{"compound": "CsAg₂TlCl₄", "space_group": "P2/m", "method": "r2SCAN+D4", "remark": "without LO-TO splitting", "top optical phonon [cm⁻¹]": 201}